{"compound": "BaAg2GaGe", "space_group": "I4mm", "method": "LDA+U", "near-Fermi-level density of states (DOS, window half-width ≈ 0.2 eV) [states/eV per atom]": 0.411}
{"compound": "L12 MnPt3", "space_group": "Pm-3m", "method": "LDA", "near-Fermi-level density of states (DOS, window half-width ≈ 0.2 eV) [states/eV per atom]": 0.928, "⟨vF⟩ [10⁵ m/s]": 3.704, "spin polarisation near the Fermi level [%]": 40.13, "largest local spin magnetic moment μ_spin [μB]": 3.447, "experiment": "ordered moment = 3.6 μB (for Mn)"}
{"compound": "NiAu4Ag", "space_group": "#123", "method": "HSE06", "near-Fermi-level density of states (DOS, window half-width ≈ 0.2 eV) [states/eV per atom]": 0.312}
{"compound": "FePt2Hg", "space_group": "#123", "system": "on the lattice of FePt2Zn", "method": "WC", "near-Fermi-level density of states (DOS, window half-width ≈ 0.2 eV) [states/eV per atom]": 0.543, "⟨vF⟩ [10⁵ m/s]": 5.103, "spin polarisation near the Fermi level [%]": -54.55, "largest local spin magnetic moment μ_spin [μB]": 2.889}
{"compound": "ordered NbSe0.75S0.25", "space_group": "#187", "system": "at 5 GPa", "method": "PBEsol", "remark": "doubtful: the average over energy may be far from the value at the Fermi level itself, and can even change the other way", "near-Fermi-level density of states (DOS, window half-width ≈ 0.2 eV) [states/eV per atom]": 0.513}
{"compound": "Cu5AgSi", "space_group": "#123", "system": "on the lattice of Pd5AgSi", "method": "optB88-vdW", "near-Fermi-level density of states (DOS, window half-width ≈ 0.2 eV) [states/eV per atom]": 0.398}
{"compound": "MnTe2", "space_group": "P63/mmc", "method": "r2SCAN+rVV10+SOC", "remark": "not the ground state", "near-Fermi-level density of states (DOS, window half-width ≈ 0.2 eV) [states/eV per atom]": 0.386, "largest local spin magnetic moment μ_spin [μB]": 3.738, "maximum absolute site-resolved orbital moment m_orb [μB]": 0.048, "experiment": "MnTe2 (pyrite, Pa-3): ordered moment = 5 μB (for Mn)"}
{"compound": "Zr4PtZn", "space_group": "Cmmm", "method": "WC", "near-Fermi-level density of states (DOS, window half-width ≈ 0.2 eV) [states/eV per atom]": 0.727}
{"compound": "L10 VRh", "system": "on the lattice of VPt", "method": "r2SCAN", "near-Fermi-level density of states (DOS, window half-width ≈ 0.2 eV) [states/eV per atom]": 1.159, "⟨vF⟩ [10⁵ m/s]": 4.466, "largest local spin magnetic moment μ_spin [μB]": 0.048}
{"compound": "AgLaZnIn2", "space_group": "#107", "method": "PBEsol", "near-Fermi-level density of states (DOS, window half-width ≈ 0.2 eV) [states/eV per atom]": 0.517, "G_Hill [GPa]": 32.19, "VRH Young's modulus [GPa]": 84.25, "elastic constant C11 [GPa]": 109.0, "elastic constant C12 [GPa]": 42.06, "elastic constant C13 [GPa]": 63.97}
{"compound": "L12 yttrium trialuminide", "method": "WC", "near-Fermi-level density of states (DOS, window half-width ≈ 0.2 eV) [states/eV per atom]": 0.316, "⟨vF⟩ [10⁵ m/s]": 7.880}
{"compound": "ordered Hf0.5Ti1.5C", "space_group": "#6", "method": "WC", "near-Fermi-level density of states (DOS, window half-width ≈ 0.2 eV) [states/eV per atom]": 0.634}
{"compound": "Nb3TiCN2", "space_group": "#44", "method": "r2SCAN", "near-Fermi-level density of states (DOS, window half-width ≈ 0.2 eV) [states/eV per atom]": 0.460}
{"compound": "RbAg2H3", "space_group": "Immm", "system": "on the lattice of RbNa2H3", "method": "PBEsol", "near-Fermi-level density of states (DOS, window half-width ≈ 0.2 eV) [states/eV per atom]": 0.145}
{"compound": "half-Heusler CuMgBi", "space_group": "#216", "system": "at 3 GPa", "method": "rSCAN", "near-Fermi-level density of states (DOS, window half-width ≈ 0.2 eV) [states/eV per atom]": 0.151, "⟨vF⟩ [10⁵ m/s]": 7.942}
{"compound": "ordered Ti0.5Hf0.5Ir", "space_group": "#123", "method": "r2SCAN", "near-Fermi-level density of states (DOS, window half-width ≈ 0.2 eV) [states/eV per atom]": 0.579, "⟨vF⟩ [10⁵ m/s]": 3.971, "direction-averaged Drude plasma frequency [eV]": 4.835, "basal-plane Drude plasma energy ħω_p [eV]": 4.617, "c-axis Drude plasma frequency [eV]": 5.242, "product of resistivity and electron mean free path, averaged over directions [10⁻¹⁶ Ω m²]": 11.58}